{"compound": "KZnP", "system": "(11-20) film, about 10 Å thick (on the ordered crystal's own axes)", "method": "HSE06 hybrid DFT", "calculated band gap [eV]": 1.80}
{"compound": "tetragonal CaZn₃Al", "space_group": "I4mm", "system": "(100) surface, film thickness 6.2 Å", "method": "HSE06 hybrid DFT", "calculated band gap [eV]": 0.00}
{"compound": "Mg2Hf3TiO10", "space_group": "Cm", "method": "r2SCAN-L", "calculated band gap [eV]": 3.39}
{"compound": "tetragonal SrMg₂InSn", "space_group": "I4mm", "system": "(100) surface, film thickness 7.0 Å", "method": "HSE06 hybrid DFT", "calculated band gap [eV]": 0.00}